1. monoclinic La2RuGa2 (C2/m): r2SCAN meta-GGA DOS at the Fermi level 0.45 per eV per atom